Calculations on Cs2ErInBr6 [P21/c] with DFT-PBEsol yield a f-electron excitation energy to the unoccupied bands in the Hubbard-I approximation of 7.1 eV.
Calculations on Sm16AsS15 [P4/mmm] with DFT-PBEsol yield a f-electron excitation energy to the unoccupied bands in the Hubbard-I approximation of 6.2 eV.